Simulation summary

LDA run on tetragonal PtNi₂Ge₃ (P4/mmm, #123) finished: formation energy = -0.12 eV per atom
SCAN run on Ti6AuTe2 (P-62m) finished: formation energy = -0.55 eV per atom
PBEsol run on tetragonal hafnium(IV) silicate (P4/nbm, #125) finished: formation energy = -3.13 eV per atom; vs lab value: HfSiO4 (hafnon (zircon structure), I41/amd): formation enthalpy -2050.6 kJ/mol (298 K, drop solution calorimetry)
PET-MAD-S 1.6 (machine-learned potential) run on tetragonal Y₃AuCu₂ (P4/mmm, #123) finished: formation energy = -0.46 eV per atom
PET-OMAD-S (machine-learned potential) run on tetragonal calcium dicarbide (P4₂/mnm, #136) (remark: doubtful: it includes the strain energy of another functional's geometry) finished: formation energy = 0.12 eV per atom; vs lab value: CaC2 (I4/mmm): formation enthalpy -59.1 kJ/mol (298 K)
r2SCAN run on monoclinic Cs₂Na₃LiBiAs (Pm, #6) finished: formation energy = -0.53 eV per atom
PET-MAD-S 1.6 (machine-learned potential) run on Ga2Al2PBi3 (R3m) finished: formation energy = -0.05 eV per atom
LDA run on tetragonal WGeSi (I4mm, #107) finished: formation energy = -0.21 eV per atom